1. low-density amorphous InGaZnO4 (5.53 g/cm³), Ga atom (neighbours O at 1.84, 1.87, 1.88 and 1.90 Å; nearest metal Zn at 3.21 Å; 4.65 Å from the defect) at an O vacancy (charge +1; the missing O was bonded to 1 In, 1 Ga and 1 Zn; nearest metals Ga at 1.9 Å, In at 2.1 Å, Zn at 2.7 Å, Zn at 2.8 Å and Zn at 3.4 Å): DFT-r2SCAN (remark: a learned potential made the glass; it may ionize in a larger cell; this form is never the stable one in HSE06) s-channel spin population in the atom's projector augmented-wave sphere 0.004 electrons, p-electron spin moment of the atom within its PAW sphere 0.003 electrons, spin-up minus spin-down d occupation in the atom's PAW sphere 0.001 electrons
2. amorphous In-Ga-Zn oxide (In:Ga:Zn = 1:2:1), In atom (neighbours O at 2.05, 2.13, 2.16, 2.26 and 2.37 Å; nearest metal Ga at 2.79 Å; 2.13 Å from the defect) at an O vacancy (charge +1; the missing O was bonded to 1 In, 1 Ga and 1 Zn; nearest metals Ga at 1.9 Å, In at 2.1 Å, Zn at 2.1 Å, Zn at 3.4 Å and Ga at 3.5 Å): HSE06 on r2SCAN geometries (remark: a learned potential made the glass; this form is never the stable one in HSE06) s-channel spin population in the atom's projector augmented-wave sphere 0.047 electrons, p-electron spin moment of the atom within its PAW sphere 0.039 electrons, spin-up minus spin-down d occupation in the atom's PAW sphere 0.008 electrons